[GGA-PBEsol] (101)-oriented alpha-cristobalite SiO2 with 4.9 Q3 Si-OH surface sites per nm², band of the antisymmetric Si-O stretch of O bonded to two Si (one mode per cell) at the reacting site before the step Si-O-H* + HfCl4 → Si-O-HfCl3* + HCl (earlier: SiCl4 binds at O-H and loses Cl as HCl, then H2O replaces the grafted group's Cl with OH, releasing HCl (three times)), simulation cell of 1.6 nm² (remark: not checked against measurements; rough, from few k-points): absolute IR intensity A per cell (E ∥ surface, both directions summed) = 160 km/mol